Simulation summary

* TiSbSe₄, neutral Se vacancy defect (Vac_Se) (next to 2 Sb and 1 Ti) in a sheet, 36-atom cell, from the pure elements: PET-MAD-S 1.6 (machine-learned potential) formation enthalpy 0.6 eV
* InAlPAs (P1), neutral P vacancy (next to 3 Al and 1 In), 32-atom cell, from the pure elements: PBEsol formation enthalpy 3.6 eV
* Ta₃Cu₂ (I4/mmm, tetragonal), neutral Cu vacancy defect (Vac_Cu), 25-atom cell, Cu-rich: PBEsol formation enthalpy 1.7 eV
* Nb₂MoRu (P4/mmm, tetragonal), neutral Nb-on-Ru antisite (Nb_Ru), 32-atom cell, from the pure elements: PBEsol formation enthalpy 0.5 eV